First-principles data

amorphous In-Zn oxide (In:Zn = 1:5), Zn atom (bonded to 4 O; 2.76 Å from the defect) at interstitial H (charge +1; as a hydroxyl; nearest metals Zn at 2.3 Å, Zn at 2.4 Å, Zn at 2.8 Å, Zn at 2.8 Å and Zn at 2.8 Å)
functional: r²SCAN
remark: such values missed their lab check; a learned potential made the glass
quadrupole coupling C_Q of ⁶⁷Zn: 24.0 MHz
field-gradient asymmetry η: 0.42

amorphous indium-zinc oxide (1:3 In:Zn), Zn atom (bonded to 4 O; 3.98 Å from the defect) at an O vacancy holding one H (charge +1; as H on metal; the missing O was bonded to 4 Zn; nearest metals Zn at 1.9 Å, Zn at 2.0 Å, Zn at 2.1 Å, Zn at 2.7 Å and Zn at 3.4 Å)
functional: HSE06 on r²SCAN geometries
remark: such values missed their lab check; a learned potential made the glass
quadrupole coupling C_Q of ⁶⁷Zn: 25.9 MHz

amorphous gallium-zinc oxide (1:5 Ga:Zn), Zn atom (bonded to 4 O; 2.80 Å from the defect) at an O vacancy (charge +2; the missing O was bonded to 1 Ga and 3 Zn; nearest metals Zn at 2.2 Å, Zn at 2.4 Å, Zn at 2.8 Å, Ga at 2.9 Å and Ga at 3.1 Å)
functional: LAK on r²SCAN geometries
remark: such values missed their lab check; a learned potential made the glass; includes a lasting rearrangement of the glass
quadrupole coupling C_Q of ⁶⁷Zn: 13.0 MHz

amorphous indium gallium zinc oxide with an atomic ratio of In:Ga:Zn = 2:1:3, Zn atom (bonded to 4 O; 3.69 Å from the defect) at interstitial H (charge +1; as a hydroxyl; nearest metals In at 2.6 Å, Ga at 2.6 Å, In at 2.7 Å, In at 3.1 Å and In at 3.2 Å)
functional: HSE06 on r²SCAN geometries
remark: such values missed their lab check; a learned potential made the glass; includes a lasting rearrangement of the glass
quadrupole coupling C_Q of ⁶⁷Zn: 27.7 MHz

amorphous gallium-zinc oxide (1:1 Ga:Zn), Zn atom (bonded to 4 O; 2.86 Å from the defect) at an O vacancy holding two H (charge 0; as two H on metals; the missing O was bonded to 2 Ga and 1 Zn; nearest metals Ga at 1.7 Å, Ga at 2.0 Å, Zn at 2.4 Å, Zn at 3.0 Å and Zn at 3.3 Å)
functional: r²SCAN
remark: such values missed their lab check; a learned potential made the glass
quadrupole coupling C_Q of ⁶⁷Zn: 22.6 MHz
field-gradient asymmetry η: 0.51